Calculated properties

According to r2SCAN molecular dynamics, the recoil ejection of HfCl from the surface of hydroxylated monoclinic HfO2(001), with 7.6 bridging OH per nm², then modified (OH replaced by Cl: 5.7 per nm²) (13.77 eV outward normal kick, whole HfCl moiety with shared ligands, anchored by 4 Hf-O, 1 Hf-Cl and 1 Cl-Hf bonds, Hf 2.52 Å below the highest atom, 1.06 nm² cell, 0 K, 1 trajectory) (remark: may be off, as the trajectory didn't conserve energy well) has a gain in potential energy (at 14.8 fs) of 1.57 eV, a gain in potential energy (at 31.3 fs) of 3.67 eV, a gain in potential energy (at 50.8 fs) of 5.44 eV, a gain in potential energy (at 74.8 fs) of 7.92 eV, a gain in potential energy (at 106.3 fs) of 10.10 eV and a gain in potential energy (at 152.8 fs) of 10.35 eV.
According to RPBE on r2SCAN geometries, vacancy-mediated vanadium diffusion in NiAl (Pm-3m) (replacing aluminum, with an aluminum-site vacancy as its partner) (remark: not checked against measurements; in the lowest pair an atom of Ni has filled the Al vacancy and left its own site empty) has a solute-vacancy binding energy (positive if they attract) of 0.12 eV.
According to r2SCAN, a Ga atom (bonded to 4 O; 3.60 Å from the defect) at an O vacancy (charge 0; the missing O was bonded to 3 Ga; nearest metals Ga at 1.4 Å, Ga at 1.7 Å, Ga at 2.4 Å, Ga at 3.5 Å and In at 3.6 Å) in amorphous In-Ga-Zn oxide (In:Ga:Zn = 1:4:1) (remark: such values missed their lab check; a learned potential made the glass) has a quadrupole coupling C_Q of ⁷¹Ga of -17.9 MHz and a field-gradient asymmetry η of 0.35.
At the r2SCAN+rVV10//rev-vdW-DF2 level, the reaction CO2* → CO* + O* on Hf/N-terminated HfN(100) (remark: the same calculation in rev-vdW-DF2 missed its lab check) shows an activation barrier from the adsorbed reactant of 0.46 eV and an energy of the transition state relative to the gas-phase reactant of -1.68 eV.